Crystal & Symmetry & Case & Functional & Formation energy [eV per atom] \\
\hline
Ca2Cu12Zn5 & R-3m & - & r²SCAN & -0.1 \\
Hf$_{24}$Ge$_{24}$N & Pm & spin polarization neglected & r²SCAN & -0.7 \\